[r2SCAN+rVV10] Ag_3 on β-Si3N4(10-10) (4.5 NH2 nm⁻² and 4.5 NH nm⁻²), lowest-energy non-flat-lying structure (remark: may include a change of the surface itself): r_min(Ag-Ag) within the cluster = 2.59 Å, shortest distance to a surface N atom = 2.26 Å, Σq_Bader over the cluster atoms = -0.11 e, total Hirshfeld spin moment of the cluster = 0.8 μB, adhesion energy of the cluster to the support, without cluster relaxation energy (positive = attractive) = 2.01 eV
[r2SCAN+rVV10] cluster of 2 Ag atoms on a single layer of 1T-SnS2, energetically best arrangement flat on the substrate: r_min(Ag-Ag) within the cluster = 2.69 Å, shortest distance to a surface S atom = 2.52 Å, Σq_Bader over the cluster atoms = 0.66 e, total Hirshfeld spin moment of the cluster = 0.5 μB, adhesion energy of the cluster to the support, without cluster relaxation energy (positive = attractive) = 1.53 eV